When Sc2GeI2 (R-3m) is calculated with derived from HSE06 and from r2SCAN's bands fitted to HSE06's (with spin-orbit coupling), the calculated band gap with spin-orbit coupling is 0.26 eV.